Computed values

TaCoP (space group Pnma)
functional: PBEsol
E_form: -0.94 eV per atom

Tl2Hg3Se3S (space group C2)
functional: HSE06
theoretical band-gap energy: 1.93 eV